Calculated properties

orthorhombic Ca3 Cd1 O4 (Pmmn) was studied in DFT (r2SCAN), where its maximum directional lattice thermal conductivity at room temperature from the Boltzmann transport equation with r2SCAN equals 24.60 W/(m K).

rhombohedral Ir1 O6 Y3 (R3̄) was studied in DFT (r2SCAN), where its maximum directional lattice thermal conductivity at room temperature from the Boltzmann transport equation with r2SCAN equals 9.48 W/(m K).

MgHg2Te3 (Cc) was studied in r2SCAN+rVV10, where its maximum directional lattice thermal conductivity at room temperature from the Boltzmann transport equation with r2SCAN equals 0.49 W/(m K).

AgInS2 (Pna21) was studied in DFT (r2SCAN), where its maximum directional lattice thermal conductivity at room temperature from the Boltzmann transport equation with r2SCAN equals 1.02 W/(m K).